DFT results

triclinic hafnium zirconium tin oxide HfZrSn2O8 [P-1, triclinic], 1:1 superlattice by GGA-PBEsol -> energy of formation -2.60 eV per atom
hexagonal La-Th-Ag compound LaThAg4 [P6/mmm, hexagonal], 1:1 superlattice by r²SCAN -> energy of formation -0.21 eV per atom
orthorhombic Fe-Co-Ag compound Fe2CoAg [Pmmm, orthorhombic] by r²SCAN (remark: doubtful: it includes the strain energy of another functional's geometry) -> energy of formation 0.19 eV per atom
monoclinic magnesium indium silicide Mg3In3Si2 [Pm, monoclinic] by r2SCAN+D3(BJ) (remark: doubtful: it includes the strain energy of another functional's geometry) -> energy of formation 0.09 eV per atom
orthorhombic Y-Mn-Co compound YMnCo [Imma, orthorhombic] by RPBE (remark: doubtful: it includes the strain energy of another functional's geometry) -> energy of formation -0.04 eV per atom
trigonal titanium niobium carbide TiNbC [P3m1, trigonal] by vdW-DF-cx (remark: doubtful: it includes the strain energy of another functional's geometry) -> energy of formation -0.63 eV per atom
Cs4LiAgBi2 [Amm2], 2 + 2 superlattice by PBE+D3 (remark: doubtful: it includes the strain energy of another functional's geometry) -> energy of formation -0.38 eV per atom
trigonal Ta2Cs2Se3S3 [P3m1, trigonal], 2:2 superlattice by GGA-PBE (remark: doubtful: it includes the strain energy of another functional's geometry) -> energy of formation -1.08 eV per atom
monoclinic Al3P2As [Cm, monoclinic] by MACE-MPA-0 (machine-learned potential) -> energy of formation -0.57 eV per atom
WSSe, nanosheet by LDA -> energy of formation -0.78 eV per atom
orthorhombic Sn-Mo-Ni compound SnMoNi6 [Pmm2, orthorhombic], 1:1 superlattice by LDA -> energy of formation -0.13 eV per atom
SnPbCSi [Pmm2], 3 + 3 superlattice by GGA-PBEsol -> energy of formation 0.89 eV per atom
hexagonal Ti2PI [P-6m2, hexagonal] by PET-OMat-S (machine-learned potential) -> energy of formation -0.68 eV per atom
rhombohedral WMnSrBaO6 [R-3m, rhombohedral], 2:2 superlattice by GGA-PBEsol -> energy of formation -2.52 eV per atom
Ba2SnGeO6 [P4/mmm], 2 + 2 superlattice by GGA-PBEsol -> energy of formation -2.26 eV per atom
orthorhombic Pd-Pt-Ni-Zn compound PdPtNi2Zn4 [Pmmm, orthorhombic], 1:1 superlattice by GGA-PBEsol (remark: doubtful: it includes the strain energy of another functional's geometry) -> energy of formation -0.39 eV per atom
tetragonal InAlB4P4As2 [P-4m2, tetragonal], 1:1 superlattice by PW91 (remark: doubtful: it includes the strain energy of another functional's geometry) -> energy of formation -0.07 eV per atom
monoclinic ZrHfCN [Pm, monoclinic], 2:2 superlattice by PET-MAD-S 1.6 (machine-learned potential) -> energy of formation -1.59 eV per atom
molybdenum ditelluride, nanosheet by vdW-DF-cx (remark: doubtful: it includes the strain energy of another functional's geometry) -> energy of formation -0.11 eV per atom
orthorhombic Hf2SiGeO8 [Cmmm, orthorhombic], 1:1 superlattice by SevenNet-l3i5 (machine-learned potential) -> energy of formation -2.72 eV per atom
tetragonal Mn-Fe-Ni compound MnFeNi [I4mm, tetragonal] by rVV10 (remark: not the ground state; doubtful: the run may have ended in a false, metastable or unconverged electronic or spin state) -> energy of formation 0.06 eV per atom
CsSnClI2 [P4/mmm] by GGA-PBEsol (remark: doubtful: it includes the strain energy of another functional's geometry) -> energy of formation -1.24 eV per atom
orthorhombic antimony sulfoiodide [Pnma, orthorhombic] by WC (remark: doubtful: it includes the strain energy of another functional's geometry) -> energy of formation -0.45 eV per atom [experiment: SbSI (phase not stated): formation enthalpy = -25.4 kcal/mol (vapour pressure measurement)]
tetragonal Hf4CN [P-421m, tetragonal], 2:2 superlattice by GGA-PBE -> energy of formation -0.97 eV per atom
trigonal ScBN2 [P3m1, trigonal] by GGA-PBE (remark: doubtful: it includes the strain energy of another functional's geometry) -> energy of formation -0.73 eV per atom
tetragonal sodium lanthanum titanate [P4/mmm, tetragonal] by SevenNet-l3i5 (machine-learned potential) -> energy of formation -3.04 eV per atom
tetragonal strontium calcium cobalt oxide SrCaCo2O4 [P4/mmm, tetragonal], 2:2 superlattice by WC (remark: doubtful: it includes the strain energy of another functional's geometry) -> energy of formation -1.91 eV per atom
PbHfN2 [Ima2] by r²SCAN -> energy of formation -0.84 eV per atom
rock salt silver chloride [Fm-3m, cubic] by r²SCAN -> energy of formation -0.62 eV per atom [experiment: formation enthalpy = -0.6587 eV/atom (298 K)]
rhombohedral ordered NiSe0.5S0.5 [R3m, rhombohedral], 1:1 superlattice by LAK (remark: doubtful: it includes the strain energy of another functional's geometry) -> energy of formation -0.32 eV per atom
monoclinic GaIn2AsPSb [Pc, monoclinic], 2:2 superlattice by GGA-PBEsol -> energy of formation -0.12 eV per atom
InGaS2, sheet by PET-OMat-S+D3(BJ) (machine-learned potential) -> energy of formation -0.57 eV per atom